Simulation summary

Ca3AlAs3 (space group P63/m) / DFT (r2SCAN) / shear modulus 25 GPa / modulus of elasticity 62 GPa